Calculated properties

With r²SCAN, we obtain for BiSn4As2 in P1, triclinic (remark: doubtful: it includes the strain energy of another functional's geometry) a heat of formation of 0.04 eV/atom.

Calculations on Ti4IrAl5 in P4/mmm with GGA-PBEsol yield a calculated E_g of 0.00 eV.